MgTiO3, (0001) film, about 9 Å thick; DFT-PBEsol; cell length a 5.052 angstrom; average distance from each atom to its closest neighbor 1.888 angstrom; thickness d from the bottommost to the topmost atom 7.264 angstrom
AlIn₄N₆Sc (space group P3m1); DFT-PBEsol; cell length a 3.456 angstrom; unit-cell parameter c 16.72 angstrom; D_calc 5.909 g cm⁻³; average distance from each atom to its closest neighbor 2.070 angstrom; average distance from N to the nearest atom 2.060 angstrom
Be₂GeLi₂S (space group P4mm); DFT-PBE; cell length a 3.717 angstrom; unit-cell parameter c 6.106 angstrom
AlAs₃GaIn₃N₂ (space group Cm); DFT-PBE; cell length a 20.29 angstrom; lattice constant b 3.886 angstrom; unit-cell parameter c 5.465 angstrom; D_calc 5.545 g cm⁻³; average distance from each atom to its closest neighbor 2.213 angstrom; angle β between the conventional lattice vectors a and c 105.3 degrees
InN₄Sc₂Y (space group Pmmm); DFT-PBEsol; cell length a 3.272 angstrom; lattice constant b 4.668 angstrom; unit-cell parameter c 6.460 angstrom
Al₆CoCu₂Ir₃ (space group Amm2), Ru dopant on an Ir site (Ru_Ir) (next to 8 Al, 4 Cu and 2 Ir), with 16.7% ruthenium; DFT-PBEsol; cell length a 5.908 angstrom; lattice constant b 4.166 angstrom; unit-cell parameter c 12.55 angstrom; mean distance between the dopant and its 14 nearest neighbours 2.716 angstrom; change in cell volume per atom -0.186 %
Cu₂NbRu₅Ta₆ (space group Pm); DFT-PBEsol; cell length a 6.783 angstrom; lattice constant b 3.035 angstrom; unit-cell parameter c 10.71 angstrom
GeHfV, (001) slab, roughly 7 angstroms thick, using the ordered phase's crystallographic axes; DFT-PBE; cell length a 3.723 angstrom; average distance from each atom to its closest neighbor 2.647 angstrom; thickness d from the bottommost to the topmost atom 4.512 angstrom
Lu2CdS4 (space group I41/amd); DFT-PBE; cell length a 7.860 angstrom; unit-cell parameter c 11.11 angstrom
ordered W₀.₇₅Mo₀.₂₅B₂ (space group P3m1), Zr dopant on a W site (Zr_W) (site 2 of 3), with 16.7% zirconium; DFT-PBEsol; cell length a 3.013 angstrom; unit-cell parameter c 14.12 angstrom; mean distance between the dopant and its 10 nearest neighbours 2.500 angstrom; change in cell volume per atom 2.186 %
cesium hexabromoplatinate(IV) (Cs₂PtBr₆), (110) slab, ca. 8 Å thick; DFT-PBEsol; cell length a 7.507 angstrom; lattice constant b 10.62 angstrom; average distance from each atom to its closest neighbor 2.724 angstrom; thickness d from the bottommost to the topmost atom 7.057 angstrom
YCu (space group Pm-3m); DFT-PBEsol; cell length a 3.424 angstrom; D_calc 6.304 g cm⁻³; average distance from each atom to its closest neighbor 2.966 angstrom; shortest interatomic contact 2.966 angstrom; vs measured: a = 3.476 Å (CsCl type, 298 K)